DFT-PBEsol predicts that the (110) surface plane of intermetallic TiCoCuAl (Pmm2) (4.4 Å slab) has a near-Fermi-level density of states (DOS, window half-width ≈ 0.2 eV) of 1.011 states/eV per atom.